| Formula | Space group | Method | Remark | E_FS(H2O dissociation, adjacent fragments, r²SCAN) [eV] |
|---|---|---|---|---|
| MnZn2(1 1 6) | I41/amd, no. 141 | r2SCAN | on (116), next to Mn and Zn | -1.03 |